DFT results

Compound & Space group & System & Method & Remark & Result \\
\hline
the gas-phase ligand exchange RhCl(CO)2 + SiH2Cl2 → RhH(CO)2 + SiHCl3 & - & - & PBE0-D3(BJ)//ωB97X-D3(BJ) & not checked against measurements & enthalpy change of the reaction at 298 K -8.2 kJ mol⁻¹ \\
bare Si(100), with buckled dimers (p(2×2)) & - & surface Si atom (bonded to 3 Si, and to Si of the adsorbate; 0.3 Å below the adsorbate-free surface's top heavy atom) beside reacted SiHCl3 (split into Cl2HSi (on Si) and Cl (on Si)), coverage 0.85 per nm² & r2SCAN+rVV10 & other products may be lower & shortest Si-Si bond distance 2.35 Å; longest Si–Si bond length 2.41 Å; distance from Si to the bonded Si atom of the adsorbate 2.33 Å \\
the gas-phase reaction IrBr2 → IrBr + Br & - & - & a collision-limit estimate on CCSD(T)//PBE0-D3(BJ) & not checked against measurements; spin-orbit coupling is treated only roughly & upper limit of log10 k∞ (k∞ in s⁻¹) at 200 °C -20.4; upper limit of log10 k∞ (k∞ in s⁻¹) at 300 °C -13.9; upper limit of log10 k∞ (k∞ in s⁻¹) at 400 °C -9.3 \\
a-SiO2 with 4.1 OH/nm² & - & reaction O-H* + SiHCl3 → O-SiHCl2* + HCl (first ligand exchange), 1.45 nm² cell & transition-state theory on r2SCAN+rVV10 & this method missed its lab check on barriers; one patch of a glass that a learned potential made & log10 of the number of barrier crossings per second per free site from the gas at 1 Torr, 100 °C -4.2; log10 of the number of barrier crossings per second per free site from the gas at 1 Torr, 200 °C -3.3; log10 of the number of barrier crossings per second per free site from the gas at 1 Torr, 300 °C -2.6; log10 of the number of barrier crossings per second per free site from the gas at 1 Torr, 400 °C -2.2; log10 k_ads→TS (k in s⁻¹) at 100 °C -0.6; log10 k_ads→TS (k in s⁻¹) at 200 °C 1.9 \\
amorphous HfO2 with 6.7 OH/nm² after adsorption of 5.0 HF/nm² & - & removal of one surface atom as HfF4(g), 1.20 nm² cell & r2SCAN+rVV10 & not checked against measurements; a rebuilt layer, which a real surface needn't reach; an upper bound; one patch of a glass that a learned potential made & energy required for removal at the least strongly held site found, any ligands being taken from the surface 3.94 eV \\
CH3CH(CH3)NC(CH3)NC(CH3)CH3 adsorbed on Al/Ni-terminated NiAl(110) & - & - & rev-vdW-DF2 & this method missed its lab check on binding energies & G_ads (harmonic), 10 Pa, 200 °C -0.04 eV; G_ads (harmonic), 10 Pa, 300 °C 0.30 eV; G_ads (harmonic), 10 Pa, 400 °C 0.63 eV \\
formation of CCCC* and C2* from open-chain C6* on Al3Sc(111) terminated with both Al and Sc atoms & - & chain-C6: a chain of bare carbon atoms & rev-vdW-DF2 & not checked against measurements; the surface itself rearranges & ΔE_rxn (species adsorbed separately) 0.00 eV \\
second transition state in the aqueous cleavage of the Si-Si bond of Si(OH)2-Si on an edge of a ten-atom cage cut from silicon and capped with H, as on a (100) face (a cluster model of silicon) by water & - & 3 further explicit waters, in pure water, direct path with no adduct; at this point: 2 H transfers & ωB97M-V/SMD//B3LYP-D4 & - & net atomic charge of the silicon centre from intrinsic atomic orbitals 1.58 e; partial charge on the leaving silicon from intrinsic atomic orbital analysis -0.20 e \\
NO adsorbed on bare Mo(110) & - & coverage 0.89 per nm², intact & RPBE & - & closest bonding distance of adsorbate N to surface Mo 2.00 Å \\
melt-quenched amorphous InGaZnO4 (quench rate 3 K/ps) & - & O atom (bonded to 1 In, 1 Ga and 2 Zn at 1.83 to 2.63 Å), defect-free, quenched sample 8 & r2SCAN with semicore states & such values missed their lab check; a learned potential made the glass & C_Q(¹⁷O) -4.31 MHz \\
gas-phase dissociative electron attachment e⁻ + dmap → (CH3)2NCH2CHCH3 + O⁻ & - & parent molecule: 1-dimethylamino-2-propoxyl radical & CCSD(T)//ωB97X-D3(BJ) & not checked against measurements & thermochemical threshold at 0 K 2.56 eV \\
β-trisilicon tetranitride & - & point defect Ti_Si, charge -2, spin 1, about Cs symmetry, nucleus: Ti with 5 N at 1.96 to 2.67 Å, part of the defect and with the most spin & PBEsol on HSE06 geometries & transition-metal guests' couplings missed their lab check; the orbital term is left out, and may be large & axial component of the ⁴⁷Ti hyperfine tensor, (A∥ − a_iso)/2 3.71 MHz \\
a-Al2O3 (7.2 OH/nm²) & - & reaction O-[C3H9Si]* + AlMe3 → O-AlMe2* + [C3H9Si]Me (AlMe3 = trimethylaluminium) at a full inhibitor layer of (dimethylamino)trimethylsilane (bound by SiMe3(NMe2) + H* → SiC3H9* + C2H7N; 2.7 per nm²), less one molecule per cell,, 1.11 nm² cell, gas at 10 Pa & transition-state theory on ωB97M-V//r2SCAN+rVV10 & not checked against measurements; from a constrained structure, not a true saddle; one patch of a glass that a learned potential made; the slab has a lower form; with estimated vibrations & log10 of the net rate per site in s⁻¹ at 150 °C, ignoring competing reactions -10.5; log10 of the net rate per site in s⁻¹ at 250 °C, ignoring competing reactions -6.0; log10 of the net rate per site in s⁻¹ at 350 °C, ignoring competing reactions -3.3 \\
gaseous IrCp(CO)(PMe3) & - & name: carbonyl(cyclopentadienyl)(trimethylphosphine)iridium & B2GP-PLYP-D3(BJ)//ωB97X-D3(BJ) & not checked against measurements & ionization energy without geometry relaxation 6.66 eV; IP_ad 6.44 eV \\
reaction cyclo[CCCHCHCH]* → CHCHCHCC* on Ni/Si-terminated NiSi(111) precovered with 13.0 Si per nm² & - & 1.16 nm² cell & r2SCAN+rVV10//rev-vdW-DF2 & the same calculation in rev-vdW-DF2 missed its lab check on clean surfaces' barriers; the surface itself rearranges & activation energy from the adsorbed reactant 2.37 eV; reverse activation barrier from the adsorbed product 1.24 eV; coverage-induced shift of the transition-state energy from its clean-surface value, both relative to the gas phase 0.46 eV \\
acid hydrolysis of the Si–Cl bond in SiH3-Cl by aqueous H3O⁺ & - & 3 further explicit waters, etchant at 1 mol/L, associative path & LC-ωPBE-D3(BJ)/SMD//B3LYP-D4 & this method missed its lab check; probably too high, as the hydronium must stay beside the bond & ΔG of the reactant complex vs. separated reactants (25 °C) 33.5 kJ mol⁻¹; free energy of the adduct intermediate relative to the isolated reactants at 25 °C 54.0 kJ mol⁻¹; relative Gibbs energy of TS2 (Si-Cl cleavage and H transfer, 25 °C, separated reactants = 0) 66.7 kJ mol⁻¹; Gibbs free energy of the product complex relative to the separated reactants at 25 °C 51.4 kJ mol⁻¹ \\
rocksalt MgO with 4 Mg replaced by Be in a supercell of 16 formula units & - & one quasi-random cell, (001) film at -1% biaxial strain, space group P1 & r2SCAN+rVV10 & not checked against measurements & effective co-ordination number of magnesium 5.8; Δr_max(Mg) from the ideal site 0.24 Å; Δr_max(O) from the ideal site 0.30 Å \\
5-atom rhodium cluster on the (111) surface of rhodium & - & unreacted with the surface & r2SCAN+rVV10 & this method missed its lab check; the program warned about an electronic state; the slab's magnetism may be an artefact; its magnetic state differs between methods & energy of the heaped or upright form less the flat-lying form 0.95 eV \\
tetragonal Pd5TlP & P4/mmm & r2SCAN structure & PBEsol & - & specific Sharvin conductance, (001) plane 0.289 ×10¹⁵ S/m²; specific Sharvin conductance, (100) plane 0.191 ×10¹⁵ S/m²; specific Sharvin conductance, (110) plane 0.207 ×10¹⁵ S/m²; specific Sharvin conductance, (101) plane 0.222 ×10¹⁵ S/m²; specific Sharvin conductance, (111) plane 0.219 ×10¹⁵ S/m² \\
amorphous InGaZnO_x (In/Ga/Zn molar ratio 2/1/2) & - & Zn atom (bonded to 4 O; 2.73 Å from the defect) at an O vacancy (charge +2; the missing O was bonded to 1 Ga and 3 Zn; nearest metals Ga at 1.8 Å, Zn at 2.0 Å, Zn at 2.2 Å, Zn at 2.7 Å and In at 3.6 Å) & LAK on r2SCAN geometries & such values missed their lab check; a learned potential made the glass & C_Q (e²qQ/h) of ⁶⁷Zn -21.2 MHz \\
O2 on an amorphous Si2N2O substrate functionalized with NH2 (1.7/nm²), OH (3.4/nm²) and NH (3.4/nm²) & - & coverage 0.85 per nm², intact & HSE06-D3//r2SCAN+rVV10 & not checked against measurements; one small patch, and a learned potential made the glass; the surface is metastable, as it has a lower form; at best metastable, as a reacted form is lower in r2SCAN+rVV10 & adsorption energy, negative when adsorption is favourable -0.12 eV \\
two-atom system of uncharged Sc and Ti in free space & - & lowest electronic state found, classical scattering by the repulsive part of the potential, Ti striking Sc at rest, by laboratory energy & scalar-relativistic r2SCAN & not checked against measurements & nuclear stopping cross-section S_n(E) at E = 206 eV 330 eV Å²; nuclear stopping cross-section S_n(E) at E = 619 eV 581 eV Å²; nuclear stopping cross-section S_n(E) at E = 2065 eV 998 eV Å²; nuclear stopping cross-section S_n(E) at E = 6194 eV 1400 eV Å² \\
reaction Ru(C2H5)Cp(CO)2(g) + 6 H2(g) + NH3(g) → Ru(s) + HCN(g) + 2 CO(g) + 6 CH4(g) & - & - & RPBE//rev-vdW-DF2 & this method missed its lab check, putting depositions too far uphill & ΔE_elec of reaction -3.47 eV; Gibbs free energy of reaction at 200 °C and 1 bar partial pressure of each gas -4.02 eV; Gibbs free energy of reaction at 300 °C and 1 bar partial pressure of each gas -4.26 eV; Gibbs free energy of reaction at 400 °C and 1 bar partial pressure of each gas -4.48 eV \\
adsorbed tungsten cluster of 6 atoms on clean TiN(100) & - & lowest form found, unreacted with the surface & PBEsol & the same calculation in r2SCAN+rVV10 missed its lab check; a larger cell may hold a lower, longer shape & E_b/n relative to isolated adatoms (positive = attractive) 2.77 eV; ΔE for detaching one adatom to infinite separation on the surface 3.24 eV; energy per metal atom referenced to the bulk phase of the metal 2.33 eV; per-atom atomisation energy of the adsorbed cluster into gas-phase atoms, leaving the clean slab 6.81 eV; ΔE of fission into supported clusters of size 4 and 2 3.27 eV; ΔE of fission into supported clusters of size 3 and 3 5.07 eV \\